Computed values

LiIrZn2 (Fm-3m), neutral Li vacancy, Li-rich by r²SCAN => formation energy E_f 1.3 eV
CoTeO3 (Pnma), neutral O vacancy, O-rich by r²SCAN => formation energy E_f 3.2 eV
Ca2FeReO6 (P21/c), neutral O vacancy, O-rich by r²SCAN => formation energy E_f 4.7 eV
BaCu2O2 (I41/amd), neutral O vacancy, O-rich by r²SCAN => formation energy E_f 4.2 eV
LaPt2Zn4 (P4_2/mnm, #136), neutral zinc-site vacancy, under zinc-rich conditions by r²SCAN => formation energy E_f 1.3 eV
Mg5Au2Cd4 (Pbam, #55), neutral magnesium-site vacancy, under magnesium-rich conditions by r²SCAN => formation energy E_f 0.8 eV
LaPdSb2 (P4/nmm, #129), neutral palladium-site vacancy, under palladium-rich conditions by r²SCAN => formation energy E_f 0.9 eV
Ag2Zn2Mo3O12 (P1, #1), neutral zinc-site vacancy, under zinc-rich conditions by r2SCAN+U => formation energy E_f 4.9 eV
Pr2GaSe (Cmcm, #63), neutral selenium-site vacancy, under selenium-rich conditions by r²SCAN => formation energy E_f 4.9 eV
FeIr2 (Immm, #71), neutral iron-site vacancy, under iron-rich conditions by r²SCAN => formation energy E_f 2.1 eV
Hg2CdSeS2 (Cmc2_1, #36), neutral selenium-site vacancy, under selenium-rich conditions by r2SCAN+rVV10 => formation energy E_f 2.0 eV
Ag2HgSnTe4 (I-42m, #121), neutral tin-site vacancy, under tin-rich conditions by r2SCAN+rVV10 => formation energy E_f 2.5 eV
La2GaN3 (C2/c, #15), neutral nitrogen-site vacancy, under nitrogen-rich conditions by r²SCAN => formation energy E_f 2.4 eV
Zn2Al2S5 (C2, #5), neutral zinc-site vacancy, under zinc-rich conditions by r²SCAN => formation energy E_f 4.1 eV
CrO3 (Ama2), neutral O vacancy, O-rich by r²SCAN => formation energy E_f 0.9 eV
ordered GaSe0.5S0.5 (P-3m1, #164), neutral gallium-site vacancy, under gallium-rich conditions by r2SCAN+rVV10 => formation energy E_f 2.7 eV
W2N3 (Cm, #8), neutral nitrogen-site vacancy, under nitrogen-rich conditions by r²SCAN => formation energy E_f 2.7 eV
ordered Sn0.5Ge0.5Se (Pmc2_1, #26), neutral germanium-site vacancy, under germanium-rich conditions by r2SCAN+rVV10 => formation energy E_f 1.4 eV
MgHg2Te3 (Cc), neutral Hg vacancy, Hg-rich by r2SCAN+rVV10 => formation energy E_f 1.8 eV
L10 FePd (P4/mmm, #123), neutral palladium-site vacancy, under palladium-rich conditions by r²SCAN => formation energy E_f 2.1 eV
Nb3Ge2 (P4/mbm, #127), neutral niobium-site vacancy, under niobium-rich conditions by r²SCAN => formation energy E_f 1.7 eV
Y6Cu2Ag (Immm, #71), neutral copper-site vacancy, under copper-rich conditions by r2SCAN+rVV10 => formation energy E_f 0.8 eV
AgHgGaS3 (Cm, #8), neutral silver-site vacancy, under silver-rich conditions by r²SCAN => formation energy E_f 0.7 eV
Mn2Ir (Cmcm, #63), neutral iridium-site vacancy, under iridium-rich conditions by r²SCAN => formation energy E_f 2.4 eV